TiMo₂PtS₈ (P3m1, no. 156) was studied in GGA-PBE (remark: doubtful), where its density of states within about 0.4 eV of the Fermi level equals 0.320 states/eV per atom. A neutral vacant Mg site (Va_Mg) (site 3 of 7) in Mg₁₄ZnAl (Amm2, no. 38) (32-site supercell) was studied in GGA-PBE, where its density of states within about 0.4 eV of the Fermi level equals 0.419 states/eV per atom. Ta-site vanadium (next to 8 Ta) in Ta₂W (P4/mmm, no. 123) (1 in every 16 substituted) was studied in GGA-PBE, where its density of states within about 0.4 eV of the Fermi level equals 0.947 states/eV per atom. A neutral vacant W site (Va_W) in WFe₂B₃ (Amm2, no. 38) (36-site supercell) was studied in r²SCAN, where its density of states within about 0.4 eV of the Fermi level equals 0.428 states/eV per atom, its spin polarisation near the Fermi level equals -24.52 %, its net spin moment of the cell equals 24.98 μB and its largest spin moment on one atom equals 2.207 μB. A neutral S-on-Ge antisite (S_Ge) (next to 6 Se) in GeSSe (P3̄m1, no. 164) (54-site supercell) was studied in vdW-DF-cx, where its density of states within about 0.4 eV of the Fermi level equals 0.162 states/eV per atom. Within vdW-DF-cx, a neutral vacant Ge site (Va_Ge) in NbGe₂ (P3₂12, no. 153) (27-site supercell) is found to have a density of states within about 0.4 eV of the Fermi level of 0.385 states/eV per atom. Within SCAN, S-site Se (Se_S) (site 3 of 4) in MoReS₄ (P1̄, no. 2) (1 in every 16 substituted) (remark: doubtful: the cells may differ in a second way, such as a distortion that only some of them made, so their differences needn't come from the stated change) is found to have a density of states within about 0.4 eV of the Fermi level of 0.351 states/eV per atom. NbSi3C4 (P3m1) was studied in r²SCAN (remark: doubtful: the average over energy may be far from the value at the Fermi level itself, and can even change the other way), where its density of states within about 0.4 eV of the Fermi level equals 0.235 states/eV per atom. Sb substituting for W in WVS2Se2 (P3m1) (1 in 4) was studied in LDA, where its density of states within about 0.4 eV of the Fermi level equals 0.527 states/eV per atom, its spin polarisation near the Fermi level equals -9.63 %, its net spin moment of the cell equals 1.932 μB and its largest spin moment on one atom equals 0.491 μB. Within TPSS, Zr substituting for Hf (6-fold site) in Hf3Si2 (P4/mbm) (8.33% Zr) is found to have a density of states within about 0.4 eV of the Fermi level of 0.678 states/eV per atom. lautite (CuAsS) (Pnma, no. 62) was studied in LDA, where its density of states within about 0.4 eV of the Fermi level equals 0.110 states/eV per atom. Within GGA-PBE, Sn-site Mg (Mg_Sn) in ordered Si₀.₅Ge₀.₂₅Sn₀.₂₅ (P3m1, no. 156) (Mg doping level: 25%) is found to have a density of states within about 0.4 eV of the Fermi level of 0.179 states/eV per atom.